Calculated properties

We ran HSE06 hybrid DFT on O vacancy with added F near the amorphous HfO2/amorphous InGa3Zn2O8 interface (at a depth of 1.0 Å in amorphous HfO2 from interface 1) (remark: one site in one model; includes a wider rearrangement of the stack; a lower structure may be missing; not checked against measurements) and found that its binding energy (positive if bound) relative to interstitial F 4.0 Å into the amorphous HfO2 (Fermi level at the VBM of amorphous InGa3Zn2O8) is -2.06 eV, its binding energy (positive if bound) relative to interstitial F 4.0 Å into the amorphous HfO2 (Fermi level at mid-gap of amorphous InGa3Zn2O8) is 0.80 eV and its binding energy (positive if bound) relative to interstitial F 4.0 Å into the amorphous HfO2 (Fermi level at the CBM of amorphous InGa3Zn2O8) is 0.98 eV.